Formula  Symmetry  System  Theory  Remark  Result
Ta4Pd  P-1  -  HSE06  -  density of states within about 0.4 eV of the Fermi energy 0.671 states/eV per atom
Ti2RuNi2Al5  P4/mmm  -  HSE06  -  density of states within about 0.4 eV of the Fermi energy 0.405 states/eV per atom
Hf4C3S  R-3m  neutral antisite carbon on the sulfur sublattice, calculated in a cell of 32 atoms  HSE12s  -  density of states within about 0.4 eV of the Fermi energy 0.186 states/eV per atom
CdGeAsP  P1  -  r²SCAN  -  density of states within about 0.4 eV of the Fermi energy 0.243 states/eV per atom
CuMn2Sn2  Pmma  -  r²SCAN  -  density of states within about 0.4 eV of the Fermi energy 0.523 states/eV per atom; spin polarisation near the Fermi level -31.70 %; largest single-site spin moment (m_max) 3.592 Bohr magnetons
Ca2Ru3CoGe4  P-4m2  -  HSE06  -  density of states within about 0.4 eV of the Fermi energy 0.394 states/eV per atom
Au12ZnCu3  Im-3m  -  PBEsol  -  density of states within about 0.4 eV of the Fermi energy 0.282 states/eV per atom; alloy formation enthalpy from the Pm-3m parent compounds Au3Cu and Au3Zn -3.312 meV per atom
Ti3Mo2Ni  P4/mmm  neutral Ni vacancy, 24-atom cell  r2SCAN+rVV10  -  density of states within about 0.4 eV of the Fermi energy 1.144 states/eV per atom
NbMnPd14  P4/mmm  indium substitutional on palladium (site 1 of 5), site fraction 1/28  PBEsol  -  density of states within about 0.4 eV of the Fermi energy 0.961 states/eV per atom; spin polarisation near the Fermi level 0.18 %; total spin magnetic moment of the cell 8.582 Bohr magnetons; largest single-site spin moment (m_max) 3.860 Bohr magnetons
VFeCoGa  F-43m  germanium substitutional on gallium, dopant: Ge, 25%  r²SCAN  doubtful  density of states within about 0.4 eV of the Fermi energy 0.673 states/eV per atom; spin polarisation near the Fermi level 28.73 %; total spin magnetic moment of the cell 5.325 Bohr magnetons; largest single-site spin moment (m_max) 1.258 Bohr magnetons
TaPd3  P2_1/m  nickel substitutional on palladium (site 4 of 4), site fraction 1/24  HSE06  -  density of states within about 0.4 eV of the Fermi energy 0.324 states/eV per atom
IrNi7GeSi7  Pm  manganese substitutional on nickel (site 3 of 7), dopant: Mn, 14.3%  r2SCAN+rVV10  -  density of states within about 0.4 eV of the Fermi energy 0.271 states/eV per atom